First-principles data

Compound, Space group, Case, Method, Result
HfN, P63/mmc, "(10-10) surface, 10.8 Å film", r²SCAN, mean distance to the nearest neighbour 2.216 Å; distance between the film's outermost nuclei 9.514 Å; shortest distance between two atoms 2.171 Å
InGa₄PAs₄, Imm2, "(010) facet, 8.1 Å film", r²SCAN, mean distance to the nearest neighbour 2.432 Å; distance between the film's outermost nuclei 6.848 Å; shortest distance between two atoms 2.330 Å
V₂NbTa₂C₅, I4/mmm, "(110) facet, 4.3 Å film", r²SCAN, mean distance to the nearest neighbour 2.075 Å; distance between the film's outermost nuclei 2.349 Å; shortest distance between two atoms 1.983 Å
SnGeSSe, P2₁/m, "free-standing 2D crystal, 1 layer", r²SCAN+rVV10, mean distance to the nearest neighbour 2.512 Å; height between the outermost atoms 8.147 Å; lattice constant a 3.892 Å; lattice constant b 4.458 Å
PdSeI₂, P1̄, "(010) facet, 19.0 Å film", GGA-PBEsol, mean distance to the nearest neighbour 2.543 Å; distance between the film's outermost nuclei 18.35 Å; shortest distance between two atoms 2.400 Å
V₄CrMn₃, P4/mmm, "(110) facet, 4.0 Å film", r²SCAN, mean distance to the nearest neighbour 2.285 Å; distance between the film's outermost nuclei 1.933 Å; shortest distance between two atoms 2.265 Å
BaPt₂AsSb, P2₁/m, "(010) facet, 9.3 Å film", r²SCAN, mean distance to the nearest neighbour 2.713 Å; shortest distance between two atoms 2.440 Å
AgAlTe₂, -, "(010)-cut slab, about 9 Å thick ({110} on the underlying cubic axes), with S for the outermost Te", GGA-PBEsol, mean distance to the nearest neighbour 2.363 Å; height between the outermost atoms 5.883 Å; distance from a replaced site to the nearest atom of the rest of the film 2.175 Å
ordered InP₀.₄As₀.₆, I4̄m2, "(100) facet, 4.2 Å film", HSE, mean distance to the nearest neighbour 2.540 Å; distance between the film's outermost nuclei 3.027 Å; shortest distance between two atoms 2.479 Å
AgBS₂, C2/c, "(001) facet, 4.6 Å film", r²SCAN, mean distance to the nearest neighbour 1.925 Å; distance between the film's outermost nuclei 3.744 Å; shortest distance between two atoms 1.730 Å
ScRuNiSi₂, I4̄m2, "(100) facet, 7.7 Å film", r²SCAN, mean distance to the nearest neighbour 2.394 Å; distance between the film's outermost nuclei 6.031 Å; shortest distance between two atoms 2.241 Å
TiW₃, Fm3̄m, "(110) facet, 8.9 Å film", r²SCAN, mean distance to the nearest neighbour 2.670 Å; distance between the film's outermost nuclei 6.789 Å; shortest distance between two atoms 2.621 Å
CsSrBi, P4/nmm, "(100) facet, 11.4 Å film", HSE, mean distance to the nearest neighbour 3.489 Å; distance between the film's outermost nuclei 8.572 Å; shortest distance between two atoms 3.260 Å
monoclinic AlNbO₄, C2/m, "(110) facet, 7.2 Å film", HSE, mean distance to the nearest neighbour 1.798 Å; distance between the film's outermost nuclei 6.283 Å; shortest distance between two atoms 1.772 Å
MoRu2, P63/mmc, "(0001) surface, 6.5 Å film", r²SCAN, mean distance to the nearest neighbour 2.607 Å; distance between the film's outermost nuclei 4.144 Å; shortest distance between two atoms 2.607 Å
Ti3Pt2NiGe3, P3m1, "(11-20) surface, 6.2 Å film", r²SCAN, mean distance to the nearest neighbour 2.445 Å; distance between the film's outermost nuclei 4.486 Å; shortest distance between two atoms 2.347 Å